DFT results

A (110) slab of L12 Pd3Ti (outermost layer 2 Pd, subsurface TiPd and, on the other side, outermost layer TiPd, subsurface 2 Pd) was studied in r²SCAN, where its mean specific surface energy equals 2.09 J m⁻² and its tensile surface stress averaged over both faces and all in-plane directions equals 1.0 N/m.
A (100) slab of cubic Li2PdSb [F-43m] (outermost layer half a layer of LiPd, subsurface LiSb) was studied in r²SCAN, where its mean specific surface energy equals 0.94 J m⁻² and its tensile surface stress averaged over both faces and all in-plane directions equals 0.5 N/m.
The (110) surface of Cu2SnS3 [Cc] (ending in Cu over S, Cu and S and, on the other side, ending in S over Cu) was studied in r²SCAN, where its mean specific surface energy equals 0.44 J m⁻² and its tensile surface stress averaged over both faces and all in-plane directions equals -0.1 N/m.
Within r²SCAN, a (111) slab of orthorhombic GaO6Tb3 [Cmc21] (outermost layer half a layer of GaO, subsurface Tb and, on the other side, outermost layer half a layer of GaO, subsurface O) is found to have a mean specific surface energy of 1.73 J m⁻² and a tensile surface stress averaged over both faces and all in-plane directions of 0.2 N/m.
Within r²SCAN, a (010) slab of orthorhombic MgS4Ta2 [Imm2] (outermost layer 2 S, subsurface 2 Ta and, on the other side, outermost layer Mg, subsurface 2 S) is found to have a mean specific surface energy of 0.85 J m⁻² and a tensile surface stress averaged over both faces and all in-plane directions of -0.4 N/m.
Within r²SCAN, a (001) slab of tetragonal Ge4Zr5 [P41212] (outermost layer Zr, subsurface Zr and Ge and, on the other side, outermost layer Zr, subsurface Ge) is found to have a mean specific surface energy of 1.82 J m⁻² and a tensile surface stress averaged over both faces and all in-plane directions of 1.6 N/m.
A (011) slab of orthorhombic GeRuTi [Ima2] (outermost layer Ti, subsurface 2 Ti and, on the other side, outermost layer Ti, subsurface 2 Ge) was studied in r²SCAN, where its mean specific surface energy equals 2.42 J m⁻² and its tensile surface stress averaged over both faces and all in-plane directions equals 2.0 N/m.
Within r²SCAN, the (110) surface of La3Ni2B2N3 [I4/mmm] (ending in La3B2N3 over 2 Ni and, on the other side, ending in 2 Ni over La3B2N3) is found to have a mean specific surface energy of 1.14 J m⁻² and a tensile surface stress averaged over both faces and all in-plane directions of 1.5 N/m.